DFT results

PET-OMAD-S (machine-learned potential) predicts that a neutral Sr vacancy defect (8-fold site) in bilayer iridate Sr3Ir2O7 (Ccce, No. 68) (48-atom cell, from the pure elements) has an E_form of 5.7 eV.
GGA-PBE gives a neutral As vacancy defect in LiBeAs (P4/nmm, No. 129) (48-atom cell, from the pure elements) an E_form of 3.3 eV.
HSE gives a sheet of ordered Mg0.5Zn0.5Cl2 (P2/m, No. 10) (1 layer) an E_vac − E_VBM of 8.9 eV.
SevenNet-0 (machine-learned potential) predicts that La2LuScO6 (P3m1, No. 156) has a ΔEf of -3.4 eV atom⁻¹.
GGA-PBE gives a neutral H interstitial in Sr2NiTeO6 (I4/m) (30-atom cell) a net spin magnetisation per cell of 5.034 μB and a largest local magnetic moment (spin contribution) of 1.451 μB.
HSE06@PBE gives the (11-20) surface of MgZnO2 (P3m1) (9.9 Å film) an E_vac − E_VBM of 7.2 eV.
r²SCAN gives a sheet of Mo2S3Se (P2/m) (1 layer) a direction-averaged hole mass mh (harmonic mean) of 0.593 m0.
r²SCAN gives CsKClI (P4/mmm, No. 123) a mixing energy relative to K2ClI and Cs2ClI in the P4/mmm structure of 49.58 meV/atom.
r²SCAN+rVV10 gives orthorhombic Ca2Sn (remark: doubtful: the gap is so narrow that the bands may be crossed or inverted) a computed direct band gap of 0.126 eV. As measured, Ca2Sn (Pnma) has a band gap of 0.9 eV (PbCl2 type).
GGA-PBE predicts that a neutral Si vacancy defect (site 1 of 2) in HfSi5N8 (I-4, No. 82) (28-atom cell, from the pure elements) (remark: doubtful: it includes the strain energy of another functional's geometry) has an E_form of 7.4 eV.
GGA-PBE predicts that RuGeS (Pmn21, No. 31) has a volume per atom of 16 Å³/atom.
PET-MAD-S 1.6 (machine-learned potential) gives WTe2 (Pmn21) (remark: doubtful: it includes the strain energy of another functional's geometry) a ΔEf of -0.1 eV atom⁻¹. Experiment gives it a formation enthalpy of -38 kJ/mol (single crystal, 298.15 K, fluorine combustion calorimetry).